DFT results

Formula	Symmetry	Theory	Result
C44H30N4	P-1, #2	r2SCAN+rVV10	shortest H–N distance 1.01 Å; shortest C–H distance 1.08 Å; dNN(C–C) 1.35 Å; shortest C–N distance 1.36 Å
CsTaWO6	Imma, #74	r2SCAN meta-GGA	shortest W–O distance 1.90 Å; shortest Ta–O distance 1.96 Å; shortest Cs–O distance 3.21 Å
Rb4HBr2Cl	P2/m, #10	r2SCAN+rVV10	shortest Rb–H distance 3.15 Å; shortest Rb–Cl distance 3.25 Å; shortest Rb–Br distance 3.35 Å
TlIn2GaF6	R-3, #148	r2SCAN meta-GGA	shortest Ga–F distance 1.91 Å; shortest In–F distance 2.48 Å; shortest Tl–F distance 2.84 Å
La2Y3Sn2	C2/m, #12	r2SCAN meta-GGA	shortest Y–Sn distance 3.12 Å; shortest La–Sn distance 3.36 Å
ordered YGa0.2Al0.8	P4/mmm, #123	r2SCAN meta-GGA	shortest Y–Ga distance 3.09 Å; shortest Y–Al distance 3.12 Å
BaCo(SO4)2	P-1, #2	r2SCAN+U	shortest S–O distance 1.45 Å; shortest Co–O distance 2.03 Å; shortest Ba–O distance 2.73 Å
Cs2PuBr6	Fm-3m, #225	r2SCAN+rVV10	shortest Pu–Br distance 2.75 Å; shortest Cs–Br distance 3.87 Å
Sc5In2Ga2	Cmce, #64	r2SCAN meta-GGA	dNN(Ga–Ga) 2.51 Å; shortest Sc–Ga distance 2.77 Å; shortest Sc–In distance 2.96 Å
LaAtBr	Cmcm, #63	r2SCAN+rVV10	shortest La–Br distance 3.17 Å; shortest La–At distance 3.43 Å
KGe2SbBr8	P-1, #2	r2SCAN+rVV10	shortest Ge–Br distance 2.47 Å; shortest Sb–Br distance 2.79 Å; shortest K–Br distance 3.16 Å
Na2TlLaF8	Pmmm, #47	r2SCAN meta-GGA	shortest Tl–F distance 2.26 Å; shortest Na–F distance 2.36 Å; shortest La–F distance 2.39 Å